First-principles data

compound  symmetry  functional  daylight transmittance of a 10 nm film [%]
hexagonal Y₂CBi  #194  DFT-r2SCAN  31
hexagonal CuSe₂  #194  DFT-r2SCAN  51
orthorhombic AsSe  #51  r2SCAN+rVV10  53
hexagonal BaPd₃In₂  #191  DFT-r2SCAN  39
monoclinic NbO₂  #5  DFT-r2SCAN  68
HfSnS2  R-3m  DFT-r2SCAN  51
orthorhombic RbHPo  #38  r2SCAN+rVV10  76